Calculated properties

r²SCAN run on scandium substituting for aluminum at the Σ3 (112)[1-10] symmetric tilt grain boundary in L1_2 Al3Sc, substituting on the most compressed Al site, one antisite atom per 1.64 nm² (remark: not checked against measurements) finished: bulk-to-segregation-site energy difference for the solute, substitutional in bulk Al3Sc as reference (negative = exothermic segregation) = -0.46 eV